Simulation summary

CaPd4Bi2 in P42/mnm, (100) surface, 12.0 Å film by PBEsol -> work function 3.56 eV
LaScGa2 in Fm-3m, no. 225, neutral v_Ga, 32-atom cell, chemical potentials of the pure elements by r2SCAN (remark: doubtful) -> defect formation energy 1.38 eV